Simulation summary

AlN (aluminum nitride) (Fd-3) by DFT-r2SCAN => shear elastic modulus 55 GPa, elastic modulus 141 GPa [measured: AlN (P63mc): shear modulus 131 GPa (ceramic, average over several tests, plate impact tests), Young's modulus 320 GPa (ceramic)]
LiIn<sub>2</sub>Si<sub>2</sub>N<sub>5</sub> (Cmc2<sub>1</sub>) by DFT-r2SCAN => mass density 5.07 g/cc, E<sub>coh</sub> per atom 4.74 eV per atom
BaCr2Te4 (P2/c) by DFT-r2SCAN => mean atomic volume 32.9 Å^3/atom
Hf<sub>2</sub>Ti<sub>6</sub>MnB<sub>18</sub> (R-3m) by DFT-r2SCAN => highest magnetic moment on any atom 3.28 μB, saturation magnetization 0.17 T, magnitude of the spin polarisation of the Fermi-level density of states 42 %, energy by which FM order is favored over the best competing order 47 meV per magnetic atom
Sr<sub>3</sub>ZnSb<sub>3</sub> (P-1), NM calculation by DFT-r2SCAN => E<sub>form</sub> -0.97 eV per atom
Ga<sub>2</sub>TiO<sub>4</sub>Se (Pnma) by r²SCAN+U+rVV10 => highest magnetic moment on any atom 0.34 μB, saturation magnetization 0.00 T, energy by which FM order is favored over the best competing order -2 meV per magnetic atom
Ti<sub>2</sub>MoN<sub>4</sub> (Amm2) by DFT-r2SCAN => E<sub>form</sub> -1.32 eV per atom
MgB<sub>6</sub>H<sub>5</sub> (Imma) by DFT-r2SCAN => mass density 0.63 g/cc, energy relative to competing phases 54 meV atom⁻¹, E<sub>coh</sub> per atom 4.42 eV per atom